Calculated properties

According to DFT-PBEsol, wurtzite AlN with 16.7% B on the cation sublattice, the B atoms occupying only every other basal plane (no applied stress, Al40B8N48 supercell, polarization reversed uniformly by way of the layered hexagonal phase) has a switched charge density along c divided by two (Ps) of 143.6 μC/cm2. At the r2SCAN+rVV10 level, gadolinium-doped wurtzite GaN (16.7% of cation sites) ((0001)-oriented film at +2% epitaxial strain, biaxial, one Ga40Gd8N48 special quasirandom structure, uniform switching through the hexagonal layered (h-BN-type) phase) shows a switched charge density along c divided by two (Ps) of 112.1 μC/cm2, an average displacement of the anions with respect to the cations of 1.156 Å and an average dynamical charge per anion along the switching path of -3.06 e. At the DFT-PBEsol level, gallium-doped wurtzite Al0.67Sc0.33N (16.7% of cation sites) ((0001)-oriented film at 0% epitaxial strain, biaxial, one Al24Sc16Ga8N48 special quasirandom structure, uniform switching through the hexagonal layered (h-BN-type) phase) shows a switched charge density along c divided by two (Ps) of 111.8 μC/cm2. At the r2SCAN+rVV10 level, boron-doped wurtzite AlN (8.33% of cation sites) ((0001)-oriented film at -1% epitaxial strain, biaxial, one Al44B4N48 special quasirandom structure, uniform switching through the hexagonal layered (h-BN-type) phase) shows a switched charge density along c divided by two (Ps) of 143.5 μC/cm2, an average displacement of the anions with respect to the cations of 1.193 Å and an average dynamical charge per anion along the switching path of -2.95 e. According to DFT (LDA), scandium-doped wurtzite AlN (27.1% of cation sites) (0 GPa, one Al35Sc13N48 quasirandom supercell, spatially uniform +P to −P switching through P6_3/mmc) has a switched charge density along c divided by two (Ps) of 115.6 μC/cm2. At the DFT (LDA) level, boron-doped wurtzite AlN (20.8% of cation sites) (0 GPa, one Al38B10N48 quasirandom supercell, spatially uniform +P to −P switching through P6_3/mmc) shows a switched charge density along c divided by two (Ps) of 147.2 μC/cm2. According to DFT (LDA), scandium-doped wurtzite GaN (25% of cation sites) ((0001)-oriented film at -1% epitaxial strain, biaxial, one Ga36Sc12N48 special quasirandom structure, uniform switching through the hexagonal layered (h-BN-type) phase) has a switched charge density along c divided by two (Ps) of 128.6 μC/cm2. At the DFT (LDA) level, yttrium-doped wurtzite Al0.75Sc0.25N (8.33% of cation sites) ((0001)-oriented film at +2% epitaxial strain, biaxial, one Al32Sc12Y4N48 special quasirandom structure, uniform switching through the hexagonal layered (h-BN-type) phase) shows a switched charge density along c divided by two (Ps) of 92.1 μC/cm2. According to r2SCAN+rVV10, boron-doped wurtzite GaN (25% of cation sites) (0 GPa, one Ga36B12N48 quasirandom supercell, spatially uniform +P to −P switching through P6_3/mmc) has a switched charge density along c divided by two (Ps) of 144.7 μC/cm2, an average displacement of the anions with respect to the cations of 1.197 Å and an average dynamical charge per anion along the switching path of -2.96 e. According to DFT (LDA), (B, Y)-codoped w-AlN with B on 12.5% and Y on 12.5% of cation sites (0 GPa, one Al36B6Y6N48 quasirandom supercell, spatially uniform +P to −P switching through P6_3/mmc) has a switched charge density along c divided by two (Ps) of 130.3 μC/cm2. At the DFT (LDA) level, wurtzite AlN with B on 25% of the cation sites, with the dopants confined to every second basal plane (stress-free, Al36B12N48 cell, uniform polarization reversal through the layered hexagonal structure) shows a switched charge density along c divided by two (Ps) of 152.1 μC/cm2. According to DFT (LDA), scandium-doped wurtzite GaN (50% of cation sites) ((0001)-oriented film at -1% epitaxial strain, biaxial, one Ga24Sc24N48 special quasirandom structure, uniform switching through the hexagonal layered (h-BN-type) phase) has a switched charge density along c divided by two (Ps) of 108.0 μC/cm2.